Simulation summary

## FeGeSbO$_6$ (P4$_2$nm, tetragonal)
r2SCAN+U shifted to the HSE06 gap results
onset of direct absorption at 1 per μm: 3.89 eV
calculated onset above band gap: 0.38 eV
onset of direct absorption at 10 per μm: 4.10 eV
direct absorption at 589 nm: 0.00 per μm
efficiency of an ideal solar cell 0.5 μm thick by direct absorption: 0.1 %